Calculations on a Ga atom (bonded to 4 O; 3.42 Å from the defect) at an O vacancy holding one H (charge -1; as H on metal; the missing O was bonded to 2 Ga and 2 Zn; nearest metals Zn at 1.8 Å, Zn at 2.2 Å, Ga at 2.7 Å, Ga at 3.1 Å and Ga at 3.4 Å) in amorphous 1:3:6 indium-gallium-zinc oxide with r2SCAN meta-GGA (remark: such values missed their lab check; a learned potential made the glass; it may ionize in a larger cell; metals trap two of the electrons, and in HSE06 such forms are almost never as stable as charge +1) yield a ⁷¹Ga quadrupolar coupling constant C_Q of -14.0 MHz and a η (EFG) of 0.55. With r2SCAN meta-GGA, we obtain for a Ga atom (bonded to 4 O and 1 H; to 5 O without the defect; 1.79 Å from the defect) at an O vacancy holding one H (charge -1; as H on metal; the missing O was bonded to 1 In and 3 Ga; nearest metals Ga at 1.4 Å, Ga at 2.0 Å, Ga at 2.3 Å, In at 3.1 Å and Ga at 3.3 Å) in non-crystalline In-Ga oxide of metal composition In:Ga = 1:2 (remark: such values missed their lab check; a learned potential made the glass; metals trap two of the electrons, and in HSE06 such forms are almost never as stable as charge +1) a ⁷¹Ga quadrupolar coupling constant C_Q of -12.6 MHz and a η (EFG) of 0.47. With HSE06 on r2SCAN geometries, we obtain for a Ga atom (bonded to 4 O; 3.11 Å from the defect) at interstitial H (charge -1; as a hydroxyl; nearest metals Zn at 2.6 Å, Zn at 2.6 Å, In at 2.6 Å, In at 2.8 Å and In at 2.8 Å) in amorphous In-Ga-Zn oxide (In:Ga:Zn = 2:1:3) (remark: such values missed their lab check; a learned potential made the glass; it may ionize in a larger cell; metals trap two of the electrons, and in HSE06 such forms are almost never as stable as charge +1; includes a lasting rearrangement of the glass; the sign means little, as η is near 1) a ⁷¹Ga quadrupolar coupling constant C_Q of 13.8 MHz. With r2SCAN meta-GGA, we obtain for a Ga atom (bonded to 4 O; 3.26 Å from the defect) at an O vacancy (charge 0; the missing O was bonded to 3 Ga; nearest metals Ga at 1.4 Å, Ga at 1.7 Å, Ga at 2.8 Å, Ga at 3.1 Å and Ga at 3.3 Å) in non-crystalline In-Ga oxide of metal composition In:Ga = 1:5 (remark: such values missed their lab check; a learned potential made the glass; includes a lasting rearrangement of the glass; the sign means little, as η is near 1) a ⁷¹Ga quadrupolar coupling constant C_Q of 18.8 MHz and a η (EFG) of 0.90. With r2SCAN with semicore states, we obtain for a Ga atom (bonded to 4 O at 1.83 to 1.86 Å) in amorphous 1:1:2 indium-gallium-zinc oxide (quenched structure 8, no defects) (remark: such values missed their lab check; a learned potential made the glass) a ⁷¹Ga quadrupolar coupling constant C_Q of 22.1 MHz. With r2SCAN meta-GGA, we obtain for a Ga atom (bonded to 4 O; 2.67 Å from the defect) at interstitial H (charge -1; as a hydroxyl; nearest metals Zn at 2.2 Å, Zn at 2.4 Å, Zn at 2.5 Å, Zn at 2.6 Å and Zn at 2.7 Å) in non-crystalline Ga-Zn oxide of metal composition Ga:Zn = 1:2 (remark: such values missed their lab check; a learned potential made the glass; metals trap two of the electrons, and in HSE06 such forms are almost never as stable as charge +1; includes a lasting rearrangement of the glass) a ⁷¹Ga quadrupolar coupling constant C_Q of 16.2 MHz and a η (EFG) of 0.57. Calculations on a Ga atom (with a share of the trapped electrons; neighbours O at 1.88, 1.90 and 1.97 Å; nearest metal Ga at 2.49 Å; 1.21 Å from the defect) at an O vacancy (charge 0; the missing O was bonded to 3 Ga; nearest metals Ga at 1.2 Å, Ga at 1.7 Å, Ga at 2.6 Å, Ga at 3.1 Å and Ga at 3.1 Å) in non-crystalline Ga-Zn oxide of metal composition Ga:Zn = 5:1 with HSE06 on r2SCAN geometries (remark: such values missed their lab check; a learned potential made the glass; includes a lasting rearrangement of the glass) yield a ⁷¹Ga quadrupolar coupling constant C_Q of 27.3 MHz and a η (EFG) of 0.73. Calculations on a Ga atom (bonded to 5 O; 3.41 Å from the defect) at interstitial H (charge +1; as a hydroxyl; nearest metals Zn at 2.4 Å, Ga at 2.6 Å, In at 2.7 Å, Ga at 2.9 Å and Ga at 3.3 Å) in amorphous In-Ga-Zn oxide (In:Ga:Zn = 1:4:1) with LAK on r2SCAN geometries (remark: such values missed their lab check; a learned potential made the glass) yield a ⁷¹Ga quadrupolar coupling constant C_Q of 13.6 MHz. With r2SCAN meta-GGA, we obtain for a Ga atom (neighbours O at 1.86, 1.87 and 1.89 Å; H at 1.60 Å; nearest metal Zn at 2.92 Å; 1.6 Å from the defect) at an O vacancy holding one H (charge -1; as H on metal; the missing O was bonded to 2 Ga and 2 Zn; nearest metals Ga at 1.8 Å, Zn at 2.2 Å, Ga at 2.4 Å, Zn at 3.3 Å and Ga at 3.6 Å) in amorphous 1:3:2 indium-gallium-zinc oxide (remark: such values missed their lab check; a learned potential made the glass; metals trap two of the electrons, and in HSE06 such forms are almost never as stable as charge +1) a ⁷¹Ga quadrupolar coupling constant C_Q of 14.5 MHz and a η (EFG) of 0.58. With HSE06 on r2SCAN geometries, we obtain for a Ga atom (bonded to 4 O; 3.15 Å from the defect) at interstitial H (charge +1; as a hydroxyl; nearest metals Zn at 2.4 Å, Ga at 2.4 Å, Zn at 2.4 Å, Ga at 2.6 Å and Zn at 3.0 Å) in amorphous Ga-Zn oxide (Ga:Zn = 1:1) (remark: such values missed their lab check; a learned potential made the glass) a ⁷¹Ga quadrupolar coupling constant C_Q of -10.6 MHz. Calculations on a Ga atom (bonded to 4 O; 3.78 Å from the defect) at interstitial H (charge -1; as H on metal; nearest metals In at 1.9 Å, In at 2.0 Å, Ga at 2.7 Å, In at 3.1 Å and Zn at 3.2 Å) in amorphous 2:3:1 indium-gallium-zinc oxide with HSE06 on r2SCAN geometries (remark: such values missed their lab check; a learned potential made the glass; usually not the lowest form at this charge; includes a lasting rearrangement of the glass; the sign means little, as η is near 1) yield a ⁷¹Ga quadrupolar coupling constant C_Q of -14.8 MHz. Calculations on a Ga atom (bonded to 5 O; 3.75 Å from the defect) at interstitial H (charge -1; as a hydroxyl; nearest metals Ga at 2.4 Å, Ga at 2.6 Å, Ga at 2.8 Å, Ga at 2.8 Å and Ga at 2.9 Å) in a-Ga2O3 with HSE06 on r2SCAN geometries (remark: such values missed their lab check; a learned potential made the glass; metals trap two of the electrons) yield a ⁷¹Ga quadrupolar coupling constant C_Q of 17.5 MHz. With LAK on r2SCAN geometries, we obtain for a Ga atom (bonded to 4 O; 2.93 Å from the defect) at an O vacancy holding one H (charge -1; as H on metal; the missing O was bonded to 1 In, 1 Ga and 1 Zn; nearest metals Zn at 1.7 Å, In at 1.9 Å, Ga at 2.3 Å, Ga at 2.6 Å and Ga at 3.1 Å) in a-InGaZnO4 (remark: such values missed their lab check; a learned potential made the glass; it may ionize in a larger cell; metals trap two of the electrons, and in HSE06 such forms are almost never as stable as charge +1) a ⁷¹Ga quadrupolar coupling constant C_Q of -21.2 MHz. Calculations on a Ga atom (neighbours O at 1.88, 1.90, 1.97 and 2.01 Å; H at 1.65 Å; nearest metal Ga at 2.94 Å; 1.65 Å from the defect) at an O vacancy holding one H (charge +1; as H on metal; the missing O was bonded to 2 Ga and 1 Zn; nearest metals Zn at 1.7 Å, Ga at 1.8 Å, Ga at 3.1 Å, Ga at 3.3 Å and Ga at 3.3 Å) in amorphous Ga-Zn oxide (Ga:Zn = 2:1) with HSE06 on r2SCAN geometries (remark: such values missed their lab check; a learned potential made the glass) yield a ⁷¹Ga quadrupolar coupling constant C_Q of -10.7 MHz and a η (EFG) of 0.60. With HSE06 on r2SCAN geometries, we obtain for a Ga atom (bonded to 4 O; 2.96 Å from the defect) at interstitial H (charge +1; as a hydroxyl; nearest metals Zn at 2.3 Å, Ga at 2.4 Å, In at 2.6 Å, Ga at 3.0 Å and In at 3.0 Å) in amorphous 3:2:1 indium-gallium-zinc oxide (remark: such values missed their lab check; a learned potential made the glass) a ⁷¹Ga quadrupolar coupling constant C_Q of 12.8 MHz. Calculations on a Ga atom (bonded to 4 O at 1.82 to 1.85 Å) in non-crystalline Ga-Zn oxide of metal composition Ga:Zn = 1:5 (quenched structure 3, no defects) with r2SCAN with semicore states (remark: such values missed their lab check; a learned potential made the glass) yield a ⁷¹Ga quadrupolar coupling constant C_Q of -8.2 MHz. Calculations on a Ga atom (bonded to 4 O at 1.79 to 1.89 Å) in amorphous In-Ga oxide (In:Ga = 2:1) (defect-free, quenched sample 3) with LAK on r2SCAN geometries (remark: such values missed their lab check; a learned potential made the glass) yield a ⁷¹Ga quadrupolar coupling constant C_Q of -22.4 MHz. Calculations on a Ga atom (bonded to 4 O at 1.80 to 1.85 Å) in non-crystalline In-Ga oxide of metal composition In:Ga = 1:1 (quenched structure 6, no defects) with r2SCAN with semicore states (remark: such values missed their lab check; a learned potential made the glass; the sign means little, as η is near 1) yield a ⁷¹Ga quadrupolar coupling constant C_Q of 10.8 MHz. Calculations on a Ga atom (bonded to 5 O; 3.98 Å from the defect) at an O vacancy (charge 0; the missing O was bonded to 2 In and 1 Ga; nearest metals Ga at 1.6 Å, In at 1.8 Å, In at 2.5 Å, In at 3.3 Å and In at 3.5 Å) in amorphous 4:1:1 indium-gallium-zinc oxide with HSE06 on r2SCAN geometries (remark: such values missed their lab check; a learned potential made the glass) yield a ⁷¹Ga quadrupolar coupling constant C_Q of -12.5 MHz. With LAK on r2SCAN geometries, we obtain for a Ga atom (bonded to 4 O; to 5 O without the defect; 2.38 Å from the defect) at an O vacancy holding one H (charge +1; as H on metal; the missing O was bonded to 2 In and 2 Ga; nearest metals Ga at 1.9 Å, In at 2.3 Å, Ga at 2.4 Å, In at 2.5 Å and Ga at 3.4 Å) in non-crystalline In-Ga oxide of metal composition In:Ga = 3:1 (remark: such values missed their lab check; a learned potential made the glass; the structure isn't a minimum in HSE06; includes a lasting rearrangement of the glass) a ⁷¹Ga quadrupolar coupling constant C_Q of 16.6 MHz. With HSE06 on r2SCAN geometries, we obtain for a Ga atom (bonded to 4 O; 3.06 Å from the defect) at interstitial H (charge +1; as a hydroxyl; nearest metals Zn at 2.3 Å, Zn at 2.5 Å, Zn at 2.8 Å, Ga at 3.1 Å and Zn at 3.1 Å) in amorphous In-Ga-Zn oxide (In:Ga:Zn = 3:1:2) (remark: such values missed their lab check; a learned potential made the glass) a ⁷¹Ga quadrupolar coupling constant C_Q of 18.1 MHz. With HSE06 on r2SCAN geometries, we obtain for a Ga atom (bonded to 4 O; 3.39 Å from the defect) at interstitial H (charge +1; as a hydroxyl; nearest metals In at 2.6 Å, In at 2.7 Å, In at 2.7 Å, Zn at 2.9 Å and Ga at 2.9 Å) in amorphous 5:1:6 indium-gallium-zinc oxide (remark: such values missed their lab check; a learned potential made the glass; includes a lasting rearrangement of the glass) a ⁷¹Ga quadrupolar coupling constant C_Q of 10.9 MHz.